Simulation summary

Crystal & Space group & System & Method & Remark & Result \\
\hline
alpha-quartz silicon dioxide & P3$_{2}$21 & complex of a F dopant on an O site and an O vacancy defect, charge 0, spin 1/2, about C1 symmetry, nucleus: O with 2 Si at 1.62 to 1.65 Å, 1.65 Å from the atom with the most spin, the lower in isotropic coupling's size of 2 such & HSE & - & net p spin on the atom (in its PAW sphere) 0.045 electrons \\
amorphous InGaZnO$_{4}$ & - & O atom (bonded to 2 Ga and 1 Zn; 2.81 Å from the defect) at interstitial H (charge -1; as H on metal; nearest metals Zn at 1.6 Å, Ga at 1.7 Å, Zn at 3.0 Å, Zn at 3.2 Å and Ga at 3.3 Å) & r²SCAN & not checked against measurements; a learned potential made the glass; usually not the lowest form at this charge; without the cell's charged background, about 0.2 eV higher per unit of positive charge; with the core hole its sign may differ & initial-state O 1s binding-energy shift (relative to its element's mean in the defect-free film) -0.48 eV; initial-state O 1s binding-energy shift (relative to the same atom without the defect) 0.09 eV \\
a-HfO$_{2}$ slab with 6.7 surface OH per nm² & - & reaction Hf(NMe2)4 → HfC8H24N4(H)* (in which the surface's O-H bond parts, with what it took from the surface in brackets; Hf(NMe2)4 = tetrakis(dimethylamido)hafnium) at a full inhibitor layer of (dimethylamino)trimethylsilane (bound by SiMe3(NMe2) + H* → SiC3H9* + C2H7N; 2.5 per nm²), 1.19 nm² cell & rev-vdW-DF2//r2SCAN+rVV10 & not checked against measurements; a product has no bond to the surface, and might desorb; one patch of a glass that a learned potential made & reaction energy (from the separated reactants to the adsorbed products) -0.58 eV \\
the gas-phase reaction SnH3(OSiMe3) → SnH3 + OSiMe3 & - & - & PBE0-D3(BJ) & not checked against measurements & bond dissociation enthalpy at 298 K 378.6 kJ/mol; reaction entropy at 298 K and 1 bar 155 J/(mol K) \\
N$_{2}$H$_{4}$ adsorbate on ruthenium (0001) with ethylbenzene preadsorbed at an areal density of 1.3 nm⁻² & - & 1.59 nm² cell, PhEt: ethylbenzene & rev-vdW-DF2 & - & shortest bond from adsorbate N to surface Ru 2.19 Å; N-H bond length within the adsorbate 1.03 Å; N-N bond length within the adsorbate 1.47 Å \\
the gas-phase oxidative addition Ir(acac) + NH3 → IrH(acac)(NH2) & - & acac: acetylacetonate & PW6B95-D3(BJ)//ωB97X-D3(BJ) & the same calculation in ωB97M-V missed its lab check on activation energies & activation enthalpy at 298 K (from separated reactants, singlet path) -64.8 kJ/mol \\
clean (110) facet of W & - & reaction C4H9* + H2 → C4H10 + H* at a full inhibitor layer of butanethiol (bound by BuSH → C4H9* + S* + ½ H2; 2.7 per nm²), 1.48 nm² cell & r2SCAN+rVV10 & this method missed its lab check on layers' densities and losses; a higher saddle may lie on the way & activation barrier (from the adsorbed state) 0.09 eV; transition-state energy (relative to the separated reactants) 0.02 eV; largest barrier from a minimum on the path itself 1.11 eV \\
Co(CH$_{3}$NC(CH$_{3}$)NCH$_{2}$) on the Co/Si-terminated CoSi$_{2}$(110) surface & - & - & RPBE//rev-vdW-DF2 & the same calculation in rev-vdW-DF2 missed its lab check & formation energy (against Co(s), CH4(g), NH3(g) and H2(g)) 4.30 eV \\
the gas-phase dissociative ionization e⁻ + acnac → CH3C(O)CHC(CH3)N⁺ (rearranged) + CH3 + 2 e⁻ & - & parent molecule: the neutral radical of the 4-methylamino-3-penten-2-onato ligand & ωB97M-V//ωB97X-D3(BJ) & not checked against measurements & thermochemical threshold energy at 0 K 8.72 eV \\
gas-phase reaction Ge(iPr)Cl3 → GeHCl3 + propene & - & - & PBE0-D3(BJ) & not checked against measurements & activation enthalpy at 298 K (one step) 351.1 kJ/mol; activation entropy at 298 K and 1 bar (one step) -4 J/(mol K) \\
wurtzite zinc(II) oxide & - & Si dopant on a Zn site, in its lowest form at each charge & r²SCAN & not checked against measurements & lowest principal value of the elastic dipole (positive if it expands the crystal) (charge +2, Fermi level at the valence band top) 0.7 eV; middle principal value of the elastic dipole (positive if it expands the crystal) (charge +2, Fermi level at the valence band top) 2.5 eV; highest principal value of the elastic dipole (positive if it expands the crystal) (charge +2, Fermi level at the valence band top) 2.5 eV \\
SiClN(CH$_{3}$)$_{2}$/Mo$_{3}$Si(110) (Si-terminated) & - & - & rev-vdW-DF2 & - & shortest bond from adsorbate N to surface Mo 2.37 Å; shortest bond from adsorbate Si to surface Si 2.35 Å; shortest bond from adsorbate Si to surface Mo 2.47 Å; longest C-N bond length within the adsorbate 1.49 Å; N-Si bond length within the adsorbate 1.83 Å; Si-Cl bond length within the adsorbate 2.10 Å \\